DFT results

Q: What does HISS give for a Si dangling bond (backed by three Si, a centre of the Pb family) near the interface of SiO2 layer on Si(111) (model no. 2) (located in Si, interface 1 at a distance of 1.6 Å) (remark: one site in one model; the same calculation in HSE06 failed its lab check)?
A: The trap energy ET − EV for the +1/0 transition, referenced to the Si valence band is 0.16 eV and the trap energy ET − EV for the 0/-1 transition, referenced to the Si valence band is 1.28 eV.